First-principles data

At the PET-OMat-S (machine-learned potential) level, ZrTiSi2Ge2 [P2] shows a G_Hill of 81.53 GPa, a VRH Young's modulus of 198.2 GPa, a polycrystalline Poisson's ratio ν (Hill average) of 0.215, an isotropic aggregate V_P of 6.264 km s⁻¹, a S-wave velocity of the polycrystalline material of 3.773 km s⁻¹ and a Debye temperature derived from elastic moduli of 488.4 K. According to MACE-MPA-0 (machine-learned potential), HfZrSiGeO8 [Pm] has a G_Hill of 54.61 GPa, a VRH Young's modulus of 142.4 GPa, a highest Γ-point phonon frequency of the simulation cell of 883.8 cm⁻¹, a ΔH_mix relative to HfZrSi2O8 (Pm) and HfZrGe2O8 (Pm) of 12.66 meV per atom, a polycrystalline Poisson's ratio ν (Hill average) of 0.304 and an isotropic aggregate V_P of 5.656 km s⁻¹. At the MACE-MPA-0 (machine-learned potential) level, Ga2Al4SbPAs4 [C222] shows a G_Hill of 34.92 GPa, a VRH Young's modulus of 90.31 GPa, a highest Γ-point phonon frequency of the simulation cell of 383.7 cm⁻¹, a polycrystalline Poisson's ratio ν (Hill average) of 0.293, a Vickers hardness H_V from an empirical formula of 5.273 GPa and an isotropic aggregate V_P of 5.422 km s⁻¹. At the SevenNet-l3i5 (machine-learned potential) level, Ga3Al2P4As [Imm2] shows a G_Hill of 38.89 GPa, a VRH Young's modulus of 99.52 GPa, a polycrystalline Poisson's ratio ν (Hill average) of 0.280, a Vickers hardness H_V from an empirical formula of 5.872 GPa, an isotropic aggregate V_P of 5.937 km s⁻¹ and a S-wave velocity of the polycrystalline material of 3.284 km s⁻¹. At the r²SCAN+rVV10 level, ZrSnO4 [P2_1/c] shows a G_Hill of 107.4 GPa, a VRH Young's modulus of 280.7 GPa, a polycrystalline Poisson's ratio ν (Hill average) of 0.306, an isotropic aggregate V_P of 7.602 km s⁻¹, a S-wave velocity of the polycrystalline material of 4.015 km s⁻¹ and a Debye temperature derived from elastic moduli of 594.2 K. According to PET-OMAD-S (machine-learned potential), GaAl2NAs2 [Imm2] has a G_Hill of 49.06 GPa, a VRH Young's modulus of 123.8 GPa, a polycrystalline Poisson's ratio ν (Hill average) of 0.261, an isotropic aggregate V_P of 5.877 km s⁻¹, a S-wave velocity of the polycrystalline material of 3.340 km s⁻¹ and a Debye temperature derived from elastic moduli of 421.1 K. At the DFT (PBE) level, CsLiBr2 [P4/nmm] shows a G_Hill of 5.17 GPa, a VRH Young's modulus of 13.80 GPa, a single-crystal elastic constant C11 of 21.99 GPa, a single-crystal elastic constant C12 of 20.36 GPa, a single-crystal elastic constant C13 of 4.39 GPa and a single-crystal elastic constant C33 of 25.43 GPa. At the DFT (PBE) level, IrCoGeSi [P2_1] (remark: doubtful) shows a G_Hill of 64.38 GPa, a VRH Young's modulus of 171.2 GPa, a polycrystalline Poisson's ratio ν (Hill average) of 0.330, an isotropic aggregate V_P of 4.764 km s⁻¹, a S-wave velocity of the polycrystalline material of 2.400 km s⁻¹ and a Debye temperature derived from elastic moduli of 340.1 K. At the MACE-MPA-0+D3(BJ) (machine-learned potential) level, BiSbI6 [P312] shows a G_Hill of 5.35 GPa, a VRH Young's modulus of 13.03 GPa, a single-crystal elastic constant C11 of 19.94 GPa, a single-crystal elastic constant C12 of 4.58 GPa, a single-crystal elastic constant C13 of 2.08 GPa and a single-crystal elastic constant C33 of 13.42 GPa. According to MACE-MPA-0 (machine-learned potential), HfZrTa2Nb2N6 [Cm] has a G_Hill of 163.0 GPa, a VRH Young's modulus of 417.3 GPa, a highest Γ-point phonon frequency of the simulation cell of 634.6 cm⁻¹, a ΔH_mix relative to HfTaNbN3 (Cm) and ZrTaNbN3 (Cm) of -6.515 meV per atom, a polycrystalline Poisson's ratio ν (Hill average) of 0.280 and an isotropic aggregate V_P of 6.907 km s⁻¹. At the MACE-MPA-0 (machine-learned potential) level, CoPdGe2 [P2_1] shows a G_Hill of 35.56 GPa and a VRH Young's modulus of 94.91 GPa. At the PET-OMAD-S (machine-learned potential) level, In4AlAs5 [R3m] shows a G_Hill of 26.04 GPa, a VRH Young's modulus of 67.47 GPa, a single-crystal elastic constant C11 of 95.21 GPa, a single-crystal elastic constant C12 of 36.79 GPa, a single-crystal elastic constant C13 of 31.75 GPa and a single-crystal elastic constant C33 of 103.2 GPa. According to PET-MAD-S 1.6 (machine-learned potential), CuRh3 [Pm-3m] has a G_Hill of 88.07 GPa, a VRH Young's modulus of 232.7 GPa, a highest Γ-point phonon frequency of the simulation cell of 223.6 cm⁻¹, a mixing energy relative to Rh and Cu in the Fm-3m structure of 83.16 meV per atom, a polycrystalline Poisson's ratio ν (Hill average) of 0.321 and an isotropic aggregate V_P of 5.371 km s⁻¹. At the DFT (PBEsol) level, RuRhAl2 [P4/mmm] shows a G_Hill of 123.3 GPa, a VRH Young's modulus of 311.2 GPa, a ΔH_mix relative to RhAl (Pm-3m) and RuAl (Pm-3m) of -41.55 meV per atom, a polycrystalline Poisson's ratio ν (Hill average) of 0.261, an isotropic aggregate V_P of 6.837 km s⁻¹ and a S-wave velocity of the polycrystalline material of 3.887 km s⁻¹. According to DFT-LDA, Y3Sc5N8 [Cmm2] has a G_Hill of 151.1 GPa, a VRH Young's modulus of 363.9 GPa and a polycrystalline Poisson's ratio ν (Hill average) of 0.204. According to SevenNet-l3i5 (machine-learned potential), YIrAl [Imma] has a G_Hill of 40.36 GPa and a VRH Young's modulus of 109.7 GPa. At the DFT (PBE) level, MgCdZn2O4 [Pm] shows a G_Hill of 34.46 GPa and a VRH Young's modulus of 93.89 GPa. According to MEAM (force field), Co3Cu2 [Immm] has a G_Hill of 58.55 GPa, a VRH Young's modulus of 156.5 GPa, a polycrystalline Poisson's ratio ν (Hill average) of 0.337, an isotropic aggregate V_P of 5.195 km s⁻¹, a S-wave velocity of the polycrystalline material of 2.577 km s⁻¹ and a Debye temperature derived from elastic moduli of 382.1 K. At the SevenNet-l3i5 (machine-learned potential) level, HfNb5N6 [P-6m2] shows a G_Hill of 144.4 GPa, a VRH Young's modulus of 373.2 GPa, a single-crystal elastic constant C11 of 498.3 GPa, a single-crystal elastic constant C12 of 206.8 GPa, a single-crystal elastic constant C13 of 200.5 GPa and a single-crystal elastic constant C33 of 482.1 GPa. At the MACE-MPA-0+D3(BJ) (machine-learned potential) level, W2MoS5Se [Cm] shows a G_Hill of 47.38 GPa, a VRH Young's modulus of 116.0 GPa and a polycrystalline Poisson's ratio ν (Hill average) of 0.224. According to DFT (PBE), Ga4ScAlN6 [Cm] has a G_Hill of 84.28 GPa, a VRH Young's modulus of 216.3 GPa, a highest Γ-point phonon frequency of the simulation cell of 706.8 cm⁻¹, a ΔH_mix relative to Ga2AlN3 (Cm) and Ga2ScN3 (Cm) of 8.104 meV per atom, a polycrystalline Poisson's ratio ν (Hill average) of 0.284 and an isotropic aggregate V_P of 7.466 km s⁻¹. At the DFT (PBE) level, MgCdZn2S4 [R3m] shows a G_Hill of 23.78 GPa, a VRH Young's modulus of 63.03 GPa, a single-crystal elastic constant C11 of 93.46 GPa and a single-crystal elastic constant C12 of 45.15 GPa. At the PET-OMat-S (machine-learned potential) level, Ga3AlPSb3 [Cm] shows a G_Hill of 30.90 GPa, a VRH Young's modulus of 77.06 GPa, a polycrystalline Poisson's ratio ν (Hill average) of 0.247 and a Vickers hardness H_V from an empirical formula of 4.665 GPa. According to DFT (PBE), In2PSb [P3m1] (remark: doubtful) has a G_Hill of 21.51 GPa, a VRH Young's modulus of 55.58 GPa, a single-crystal elastic constant C11 of 73.66 GPa, a single-crystal elastic constant C12 of 34.12 GPa, a single-crystal elastic constant C13 of 23.20 GPa and a single-crystal elastic constant C33 of 92.90 GPa. At the DFT (PBE) level, cubic perovskite CsHgF3 shows a G_Hill of 16.65 GPa, a VRH Young's modulus of 44.88 GPa, a single-crystal elastic constant C11 of 80.44 GPa, a single-crystal elastic constant C12 of 33.69 GPa and a single-crystal elastic constant C44 of 13.23 GPa. At the PET-OMat-S (machine-learned potential) level, SrCaZn4P4 [C2/m] shows a G_Hill of 41.49 GPa, a VRH Young's modulus of 102.1 GPa, a highest Γ-point phonon frequency of the simulation cell of 307.2 cm⁻¹, a ΔH_mix relative to CaZn2P2 (P-3m1) and SrZn2P2 (P-3m1) of 5.481 meV per atom, a polycrystalline Poisson's ratio ν (Hill average) of 0.231 and an isotropic aggregate V_P of 5.301 km s⁻¹. At the MACE-MPA-0+D3(BJ) (machine-learned potential) level, Rb2LiFeF6 [P-3m1] shows a G_Hill of 11.44 GPa, a VRH Young's modulus of 29.68 GPa, a single-crystal elastic constant C11 of 46.76 GPa, a single-crystal elastic constant C12 of 15.88 GPa, a single-crystal elastic constant C13 of 3.52 GPa and a single-crystal elastic constant C33 of 83.12 GPa. According to SevenNet-0 (machine-learned potential), PtPdSi2 [Pmn2_1] has a G_Hill of 28.82 GPa, a VRH Young's modulus of 81.36 GPa, a polycrystalline Poisson's ratio ν (Hill average) of 0.412, an isotropic aggregate V_P of 4.437 km s⁻¹, a S-wave velocity of the polycrystalline material of 1.720 km s⁻¹ and a Debye temperature derived from elastic moduli of 234.2 K. At the PET-OMat-S (machine-learned potential) level, CdHgZnTe3 [Imm2] shows a G_Hill of 15.62 GPa, a VRH Young's modulus of 40.96 GPa, a polycrystalline Poisson's ratio ν (Hill average) of 0.311, an isotropic aggregate V_P of 3.037 km s⁻¹, a S-wave velocity of the polycrystalline material of 1.591 km s⁻¹ and a Debye temperature derived from elastic moduli of 163.3 K. According to DFT (PBEsol), Al3As2Sb [Imm2] has a G_Hill of 35.27 GPa, a VRH Young's modulus of 89.66 GPa, a polycrystalline Poisson's ratio ν (Hill average) of 0.271, a Vickers hardness H_V from an empirical formula of 5.326 GPa and an isotropic aggregate V_P of 5.351 km s⁻¹. According to SevenNet-l3i5 (machine-learned potential), Sc2AlN3 [P2/m] has a G_Hill of 126.6 GPa, a VRH Young's modulus of 313.6 GPa and a polycrystalline Poisson's ratio ν (Hill average) of 0.239. According to PET-MAD-S 1.6 (machine-learned potential), Na2SbPN4 [I-4] has a G_Hill of 52.75 GPa, a VRH Young's modulus of 132.4 GPa, a highest Γ-point phonon frequency of the simulation cell of 919.6 cm⁻¹, a ΔH_mix relative to NaPN2 (I-42d) and NaSbN2 (I-42d) of 20.68 meV per atom, a polycrystalline Poisson's ratio ν (Hill average) of 0.255 and an isotropic aggregate V_P of 6.288 km s⁻¹.